Calculated properties

CaZnN (space group P4$_{2}$/mmc) by DFT (PBEsol) -> ρλ perpendicular to the c-axis 8.909 10⁻¹⁶ Ω m², ν$_{VRH}$ 0.254, aggregate compressional wave velocity V$_{P}$ 5.828 km s⁻¹, polycrystalline transverse sound velocity 3.348 km s⁻¹, Debye temperature from elastic constants 439.8 K
NbAsP (space group P4/nmm) by DFT (PBEsol) -> ρλ perpendicular to the c-axis 11.03 10⁻¹⁶ Ω m², ρ$_{0}$ × λ (∥ c) 19.37 10⁻¹⁶ Ω m², ν$_{VRH}$ 0.300, aggregate compressional wave velocity V$_{P}$ 5.977 km s⁻¹, polycrystalline transverse sound velocity 3.196 km s⁻¹, Debye temperature from elastic constants 423.4 K
Sc2NiZn3 (space group R-3m) by DFT (PBEsol) -> ρλ perpendicular to the c-axis 10.47 10⁻¹⁶ Ω m², ρ$_{0}$ × λ (∥ c) 11.55 10⁻¹⁶ Ω m², ν$_{VRH}$ 0.285, aggregate compressional wave velocity V$_{P}$ 5.382 km s⁻¹, polycrystalline transverse sound velocity 2.953 km s⁻¹, Debye temperature from elastic constants 394.4 K
TaPdZn2 (space group P4/mmm) by r2SCAN meta-GGA -> ρλ perpendicular to the c-axis 11.66 10⁻¹⁶ Ω m², ρ$_{0}$ × λ (∥ c) 12.69 10⁻¹⁶ Ω m²
InGa$_{2}$ (space group I4/mmm) by DFT (PBEsol) -> ρλ perpendicular to the c-axis 6.161 10⁻¹⁶ Ω m², ρ$_{0}$ × λ (∥ c) 7.556 10⁻¹⁶ Ω m²
hcp silver by DFT (PBEsol) -> ρλ perpendicular to the c-axis 8.045 10⁻¹⁶ Ω m², ρ$_{0}$ × λ (∥ c) 8.666 10⁻¹⁶ Ω m²
La3Zn2 (space group I4/mmm) by r2SCAN meta-GGA -> ρλ perpendicular to the c-axis 15.87 10⁻¹⁶ Ω m², ρ$_{0}$ × λ (∥ c) 60.36 10⁻¹⁶ Ω m², ν$_{VRH}$ 0.241, aggregate compressional wave velocity V$_{P}$ 3.142 km s⁻¹, polycrystalline transverse sound velocity 1.835 km s⁻¹, Debye temperature from elastic constants 198.0 K
Pd$_{3}$Pt (space group I4/mmm) by r2SCAN meta-GGA -> ρλ perpendicular to the c-axis 4.545 10⁻¹⁶ Ω m², ρ$_{0}$ × λ (∥ c) 4.769 10⁻¹⁶ Ω m²
NbAuAl (space group P-6m2), in the unit cell of HfAuAl by r²SCAN+rVV10 -> ρλ perpendicular to the c-axis 24.39 10⁻¹⁶ Ω m², ρ$_{0}$ × λ (∥ c) 17.40 10⁻¹⁶ Ω m²
HfZrMoPd (space group P4mm) by r2SCAN meta-GGA -> ρλ perpendicular to the c-axis 11.02 10⁻¹⁶ Ω m², ρ$_{0}$ × λ (∥ c) 16.74 10⁻¹⁶ Ω m²
Hf$_{2}$V$_{3}$Pt (space group R-3m) by DFT (PBEsol) -> ρλ perpendicular to the c-axis 13.01 10⁻¹⁶ Ω m², ρ$_{0}$ × λ (∥ c) 20.94 10⁻¹⁶ Ω m², ν$_{VRH}$ 0.313, aggregate compressional wave velocity V$_{P}$ 4.955 km s⁻¹, polycrystalline transverse sound velocity 2.586 km s⁻¹, Debye temperature from elastic constants 342.5 K
ZnZr$_{3}$ (space group P-6m2) by r2SCAN meta-GGA -> ρλ perpendicular to the c-axis 10.57 10⁻¹⁶ Ω m², ρ$_{0}$ × λ (∥ c) 13.87 10⁻¹⁶ Ω m²
Ti$_{2}$V (space group P-3m1) by r2SCAN meta-GGA -> ρλ perpendicular to the c-axis 7.431 10⁻¹⁶ Ω m², ρ$_{0}$ × λ (∥ c) 5.120 10⁻¹⁶ Ω m²
IrNi (space group P4/mmm) by r²SCAN+rVV10 -> ρλ perpendicular to the c-axis 4.798 10⁻¹⁶ Ω m², ρ$_{0}$ × λ (∥ c) 5.238 10⁻¹⁶ Ω m²
CaNiCu$_{4}$ (space group P-6m2) by DFT (PBEsol) -> ρλ perpendicular to the c-axis 13.98 10⁻¹⁶ Ω m², ρ$_{0}$ × λ (∥ c) 12.02 10⁻¹⁶ Ω m², ν$_{VRH}$ 0.293, aggregate compressional wave velocity V$_{P}$ 5.241 km s⁻¹, polycrystalline transverse sound velocity 2.836 km s⁻¹, Debye temperature from elastic constants 390.0 K
Ru$_{4}$RhAg (space group P-6m2) by DFT (PBEsol) -> ρλ perpendicular to the c-axis 5.149 10⁻¹⁶ Ω m², ρ$_{0}$ × λ (∥ c) 12.38 10⁻¹⁶ Ω m², ν$_{VRH}$ 0.307, aggregate compressional wave velocity V$_{P}$ 5.893 km s⁻¹, polycrystalline transverse sound velocity 3.110 km s⁻¹, Debye temperature from elastic constants 430.3 K
Hf$_{2}$Sn (space group I4/mmm) by r2SCAN meta-GGA -> ρλ perpendicular to the c-axis 43.37 10⁻¹⁶ Ω m², ρ$_{0}$ × λ (∥ c) 22.86 10⁻¹⁶ Ω m²
RuPt$_{3}$ (space group P4/mmm) by r2SCAN meta-GGA -> ρλ perpendicular to the c-axis 4.729 10⁻¹⁶ Ω m², ρ$_{0}$ × λ (∥ c) 7.886 10⁻¹⁶ Ω m²
ZrPt2 (space group I4/mmm) by r2SCAN meta-GGA -> ρλ perpendicular to the c-axis 14.30 10⁻¹⁶ Ω m², ρ$_{0}$ × λ (∥ c) 16.33 10⁻¹⁶ Ω m²
CuScSe$_{2}$ (space group P4/mmm) by r2SCAN meta-GGA -> ρλ perpendicular to the c-axis 22.09 10⁻¹⁶ Ω m², ρ$_{0}$ × λ (∥ c) 24.34 10⁻¹⁶ Ω m²
HfIr$_{2}$Cu (space group I4/mmm) by r2SCAN meta-GGA -> ρλ perpendicular to the c-axis 8.968 10⁻¹⁶ Ω m², ρ$_{0}$ × λ (∥ c) 11.69 10⁻¹⁶ Ω m²
Ba$_{4}$CuZn (space group P4/mmm) by DFT (PBEsol) -> ρλ perpendicular to the c-axis 14.01 10⁻¹⁶ Ω m², ρ$_{0}$ × λ (∥ c) 27.45 10⁻¹⁶ Ω m², ν$_{VRH}$ 0.236, aggregate compressional wave velocity V$_{P}$ 2.510 km s⁻¹, polycrystalline transverse sound velocity 1.475 km s⁻¹, Debye temperature from elastic constants 144.1 K
In$_{3}$TeIS (space group P3m1) by DFT (PBEsol) -> ρλ perpendicular to the c-axis 46.89 10⁻¹⁶ Ω m², ρ$_{0}$ × λ (∥ c) 42.02 10⁻¹⁶ Ω m², ν$_{VRH}$ 0.377, aggregate compressional wave velocity V$_{P}$ 2.785 km s⁻¹, polycrystalline transverse sound velocity 1.238 km s⁻¹, Debye temperature from elastic constants 135.3 K
Ru$_{2}$Ni (space group P-3m1), (0001) in-plane biaxial strain of +2.4% by DFT (PBEsol) -> ρλ perpendicular to the c-axis 3.843 10⁻¹⁶ Ω m², ρ$_{0}$ × λ (∥ c) 6.577 10⁻¹⁶ Ω m², energy difference ΔE with respect to the unstrained lattice 27.78 meV per atom, mean in-plane normal stress in the tension-positive convention 14.03 GPa
MgTa2Sn (space group P4/mmm), on the lattice of MgZr2Sn by r2SCAN meta-GGA -> ρλ perpendicular to the c-axis 19.66 10⁻¹⁶ Ω m², ρ$_{0}$ × λ (∥ c) 12.89 10⁻¹⁶ Ω m²
ScRh$_{2}$Pt (space group P4/mmm) by r2SCAN meta-GGA -> ρλ perpendicular to the c-axis 7.512 10⁻¹⁶ Ω m², ρ$_{0}$ × λ (∥ c) 7.201 10⁻¹⁶ Ω m²
fcc copper, under uniaxial strain of -1% in the [001] direction by r2SCAN meta-GGA -> ρλ perpendicular to the c-axis 6.540 10⁻¹⁶ Ω m², ρ$_{0}$ × λ (∥ c) 6.570 10⁻¹⁶ Ω m², energy difference ΔE with respect to the unstrained lattice 0.089 meV per atom, uniaxial tensile stress (negative in compression) -0.446 GPa
Zr$_{2}$VZn (space group P4/mmm) by r2SCAN meta-GGA -> ρλ perpendicular to the c-axis 7.868 10⁻¹⁶ Ω m², ρ$_{0}$ × λ (∥ c) 12.86 10⁻¹⁶ Ω m²
La$_{2}$Ni$_{2}$SiAs (space group P-6m2) by DFT (PBEsol) -> ρλ perpendicular to the c-axis 17.35 10⁻¹⁶ Ω m², ν$_{VRH}$ 0.327, aggregate compressional wave velocity V$_{P}$ 4.776 km s⁻¹, polycrystalline transverse sound velocity 2.423 km s⁻¹, Debye temperature from elastic constants 298.2 K
TiAu$_{3}$ (space group I4/mmm) by DFT (PBEsol) -> ρλ perpendicular to the c-axis 9.987 10⁻¹⁶ Ω m², ρ$_{0}$ × λ (∥ c) 14.01 10⁻¹⁶ Ω m²
ZrTi2Ru3 (space group P4/mmm) by DFT (PBEsol) -> ρλ perpendicular to the c-axis 15.12 10⁻¹⁶ Ω m², ρ$_{0}$ × λ (∥ c) 17.11 10⁻¹⁶ Ω m², ν$_{VRH}$ 0.305, aggregate compressional wave velocity V$_{P}$ 6.233 km s⁻¹, polycrystalline transverse sound velocity 3.299 km s⁻¹, Debye temperature from elastic constants 444.6 K
Au$_{2}$AgSn (space group P4/mmm) by r2SCAN meta-GGA -> ρλ perpendicular to the c-axis 12.27 10⁻¹⁶ Ω m², ρ$_{0}$ × λ (∥ c) 11.68 10⁻¹⁶ Ω m²